First-principles data

In₅As₃SO₂ [Pmm2, orthorhombic] by PET-OMat-S (machine-learned potential) (remark: without LO-TO splitting) -> highest phonon wavenumber at q = 0 (without LO–TO splitting) 469 1/cm
wolframite-type NiMoO₄, -1% biaxial strain in the (010) plane by PBEsol (remark: not the ground state) -> net magnetization 0.3 μB/atom
CdZnAl4O8 [R3m] by r2SCAN -> atomic volume 10 Å³ per atom
Zr2S [P63/mmc] by LDA -> atomic volume 19 Å³ per atom
Hf2TaRu [P4/mmm] by HSE06 -> DOS within ~0.2 eV of E_F 0.701 states/eV per atom, average v_F 5.176 10⁵ m/s
B₃NP₂ [Imm2, orthorhombic], +1.2% uniaxial strain along [001] by GW (G₀W₀@HSE06) -> theoretical band gap 1.9 eV
MgZn5CdSe7 [Cm] by PBEsol -> atomic volume 24 Å³ per atom
Zr₃MoAu₂ [P4/mmm, tetragonal] by PBEsol -> bulk modulus B 152 GPa
ScNiRhSi2 [I-4m2] by AM05 -> enthalpy of formation -1.0 eV per atom
ordered GeAs₀.₂₅P₀.₇₅ [I4mm, tetragonal] by r2SCAN -> atomic volume 18 Å³ per atom
CsInCl₂ [R3̄m, rhombohedral], on the lattice of CsInBr2 by LAK -> theoretical band gap 3.3 eV
Cd₂HgZn₃S₆ [P3m1, trigonal], +2% biaxial strain in the (10-10) plane, other dimensions held by HSEsol+SOC -> theoretical band gap 1.6 eV
ZrV₄W [F4̄3m, cubic] by optB88-vdW -> atomic volume 15 Å³ per atom
CsRbTe2 [Pmc21], +1% biaxial strain in the (001) plane by PET-OMat-S+D3(BJ) (machine-learned potential) -> strain energy E_s 0.595 meV atom⁻¹, mean in-plane normal stress in the tension-positive convention 0.223 GPa
CsAgCl2 [P4/nmm] by r2SCAN -> theoretical band gap 2.8 eV; vs lab value: CsAgCl2 (Cmcm): optical gap = 4.38 eV (powder, indirect, microcrystals grown with NaCl additive (Na/Ag = 0.5), Tauc plot)
Ga₃PSb₂ [P3m1, trigonal], +1.5% shear strain between [0001] and [11-20] by PET-OMat-S (machine-learned potential) (remark: without LO-TO splitting) -> highest phonon wavenumber at q = 0 (without LO–TO splitting) 325 1/cm
Au₃AgZn₄ [R3̄m, rhombohedral], at 20 GPa by PBEsol -> atomic volume 14 Å³ per atom
Na3CdH5 [I4/mcm] by MACE-MPA-0 (machine-learned potential) -> polycrystalline shear modulus in the Voigt-Reuss-Hill approximation 9.77 GPa, Young's modulus (Voigt–Reuss–Hill average) 25.43 GPa, elastic stiffness coefficient c11 34.06 GPa, elastic stiffness coefficient c12 10.52 GPa, elastic stiffness coefficient c13 16.55 GPa, elastic stiffness coefficient c33 39.45 GPa
FeSbS [P21/c] by r2SCAN -> bulk modulus B 130 GPa
Ti₆PdPt [Pm3̄, cubic], +2.25% biaxial strain in the (110) plane by PBEsol -> lowest ω_opt(Γ) (< 0 if imaginary) 119.0 1/cm
ordered Hg₀.₅Mg₀.₅Se₀.₇₅Te₀.₂₅ [P4̄m2, tetragonal], -0.8% biaxial strain in the (100) plane by PBEsol -> strain energy E_s 0.797 meV atom⁻¹, mean in-plane normal stress in the tension-positive convention -0.536 GPa
NbCoGa₂ [P4/mmm, tetragonal] by HISS -> atomic volume 14 Å³ per atom
Ru₂NiAl₃ [Cmmm, orthorhombic], on the lattice of Ru2PtAl3 by HISS+SOC -> theoretical band gap 0.0 eV
CaAs₂S₃O [Cm, monoclinic] by HSE06 -> theoretical lowest direct band-gap energy E_dir 2.006 eV
Rh2Ni3 [Immm], -1.5% biaxial strain in the (100) plane, other dimensions held by SevenNet-l3i5 (machine-learned potential) (remark: without LO-TO splitting) -> highest phonon wavenumber at q = 0 (without LO–TO splitting) 255 1/cm
ordered Sc₀.₈Al₀.₂N [I4/m, tetragonal] by PBEsol -> elastic stiffness coefficient c33 408.2 GPa, elastic stiffness coefficient c44 176.0 GPa, ν (Hill average) 0.202, longitudinal sound velocity v_l (polycrystalline) 10.02 km/s, isotropic aggregate V_S 6.119 km/s, θ_D^el 914.4 K
CdHgZnSe₃ [P3m1, trigonal] by r2SCAN -> hole effective mass (harmonic mean over directions) 0.130 m₀
BeMn3O6 [R3] by PBEsol -> polycrystalline shear modulus in the Voigt-Reuss-Hill approximation 89.95 GPa, Young's modulus (Voigt–Reuss–Hill average) 217.2 GPa, elastic stiffness coefficient c11 330.4 GPa, elastic stiffness coefficient c12 80.27 GPa, elastic stiffness coefficient c13 48.85 GPa, elastic stiffness coefficient c33 165.7 GPa
2H-YCuO₂ [P6₃/mmc, hexagonal], -0.5% biaxial strain in the (0001) plane by DD-PBE0 -> theoretical band gap 4.4 eV; vs lab value: unstrained YCuO2 (phase not stated): optical gap = 3.5 eV
ordered Ga₀.₈Al₀.₂N [R3m, rhombohedral] by rMS-RPBEl -> electron band mass 0.18 m₀
Zr₃Ni₂Ga [P4/mmm, tetragonal] by HSE06 -> DOS within ~0.2 eV of E_F 0.677 states/eV per atom
L12 TiAl3 [Pm-3m] by optB88-vdW -> atomic volume 16 Å³ per atom